{"compound": "polar orthorhombic (Pca21) ZrO2 with Be on 6.25% of the cation sites and compensating vacancies on 3.12% of the O sites", "system": "stress-free, one quasi-random Zr30Be2O62 cell, single domain, axis 1 the long one and 3 along the polarization as counted from fluorite", "method": "HSE06 hybrid DFT", "remark": "not checked against measurements", "C11 [GPa]": 316, "C22 [GPa]": 357, "C33 [GPa]": 359, "C23 [GPa]": 118, "C13 [GPa]": 91, "C12 [GPa]": 119}
{"compound": "polar orthorhombic (Pca21) Hf0.5Zr0.5O2 with uncompensated vacancies on 6.25% of the O sites", "system": "stress-free, one quasi-random Hf16Zr16O60 cell, single domain, axis 1 the long one and 3 along the polarization as counted from fluorite", "method": "DFT-LDA", "remark": "not checked against measurements", "C11 [GPa]": 389, "C22 [GPa]": 368, "C33 [GPa]": 290, "C23 [GPa]": 118, "C13 [GPa]": 122, "C12 [GPa]": 169}
{"compound": "wurtzite AlN with 8.33% In on the cation sublattice", "system": "(0001) film at 0% biaxial strain, one quasi-random Al44In4N48 cell, single domain", "method": "DFT-LDA", "remark": "not checked against measurements", "C11 [GPa]": 376, "C12 [GPa]": 140, "C13 [GPa]": 111, "C33 [GPa]": 362, "C44 [GPa]": 107}
{"compound": "polar orthorhombic (Pca21) ZrO2 with Sc on 6.25% of the cation sites and compensating vacancies on 1.56% of the O sites", "system": "(111) film at -1% biaxial strain, one quasi-random Zr30Sc2O63 cell, single domain, axis 1 the long one and 3 along the polarization as counted from fluorite", "method": "r2SCAN meta-GGA", "remark": "not checked against measurements", "C11 [GPa]": 371, "C22 [GPa]": 385, "C33 [GPa]": 387, "C23 [GPa]": 132, "C13 [GPa]": 116, "C12 [GPa]": 152}
{"compound": "HfO2 in the polar orthorhombic Pca2_1 structure with V replacing 12.5% of the cations and 3.12% of the cation sites left empty for charge compensation", "system": "stress-free, one quasi-random Hf27V4O64 cell, single domain, axis 1 the long one and 3 along the polarization as counted from fluorite", "method": "r2SCAN+rVV10", "remark": "not checked against measurements", "C11 [GPa]": 279, "C22 [GPa]": 351, "C33 [GPa]": 347, "C23 [GPa]": 124, "C13 [GPa]": 80, "C12 [GPa]": 118}
{"compound": "polar orthorhombic (Pca21) Hf0.5Zr0.5O2 with Ce on 6.25% of the cation sites", "system": "(001) film at 0% biaxial strain, one quasi-random Hf15Zr15Ce2O64 cell, single domain, axis 1 the long one and 3 along the polarization as counted from fluorite", "method": "DFT-LDA", "remark": "not checked against measurements", "C11 [GPa]": 401, "C22 [GPa]": 399, "C33 [GPa]": 382, "C23 [GPa]": 139, "C13 [GPa]": 134, "C12 [GPa]": 168}
{"compound": "wurtzite ZnO with 25% Be on the cation sublattice", "system": "(0001) film at +1% biaxial strain, one quasi-random Zn36Be12O48 cell, single domain", "method": "DFT-LDA", "remark": "not checked against measurements", "C11 [GPa]": 247, "C12 [GPa]": 131, "C13 [GPa]": 118, "C33 [GPa]": 251, "C44 [GPa]": 54}
{"compound": "polar orthorhombic (Pca21) ZrO2 with Yb on 12.5% of the cation sites and compensating vacancies on 3.12% of the O sites", "system": "stress-free, one quasi-random Zr28Yb4O62 cell, single domain, axis 1 the long one and 3 along the polarization as counted from fluorite", "method": "DFT-LDA", "remark": "not checked against measurements; the polar phase is strongly distorted; the atoms moved further after the cell was relaxed, which leaves some stress", "C11 [GPa]": 317, "C22 [GPa]": 404, "C33 [GPa]": 377, "C23 [GPa]": 144, "C13 [GPa]": 99, "C12 [GPa]": 155}
{"compound": "polar orthorhombic (Pca21) ZrO2 with Sr on 6.25% of the cation sites and compensating vacancies on 3.12% of the O sites", "system": "(001) film at 0% biaxial strain, one quasi-random Zr30Sr2O62 cell, single domain, axis 1 the long one and 3 along the polarization as counted from fluorite", "method": "DFT-LDA", "remark": "not checked against measurements", "C11 [GPa]": 358, "C22 [GPa]": 344, "C33 [GPa]": 343, "C23 [GPa]": 119, "C13 [GPa]": 125, "C12 [GPa]": 151}
{"compound": "ZrO2:Al (Pca2₁, Al on 12.5% of cation sites, 3.12% of O sites vacant for charge balance), dopants filling adjacent (010) cation planes in turn", "system": "stress-free, Zr28Al4O62 cell, single domain, axis 1 the long one and 3 along the polarization as counted from fluorite", "method": "r2SCAN meta-GGA", "remark": "not checked against measurements; the polar phase is strongly distorted", "C11 [GPa]": 277, "C22 [GPa]": 387, "C33 [GPa]": 394, "C23 [GPa]": 127, "C13 [GPa]": 92, "C12 [GPa]": 106}
{"compound": "Hf0.5Zr0.5O2 in the polar orthorhombic phase (space group Pca2_1, No. 29) with uncompensated V_O on 1.56% of O sites", "system": "(001) film at +2% biaxial strain, one quasi-random Hf16Zr16O63 cell, single domain, axis 1 the long one and 3 along the polarization as counted from fluorite", "method": "r2SCAN+rVV10", "remark": "not checked against measurements", "C11 [GPa]": 278, "C22 [GPa]": 369, "C33 [GPa]": 337, "C23 [GPa]": 106, "C13 [GPa]": 74, "C12 [GPa]": 87}
{"compound": "wurtzite-type GaN with magnesium substituted on 16.7% and zirconium on 16.7% of the cation sites", "system": "(0001) film at 0% biaxial strain, one quasi-random Ga32Mg8Zr8N48 cell, single domain", "method": "DFT (PBEsol)", "remark": "not checked against measurements", "C11 [GPa]": 266, "C12 [GPa]": 126, "C13 [GPa]": 107, "C33 [GPa]": 230, "C44 [GPa]": 72}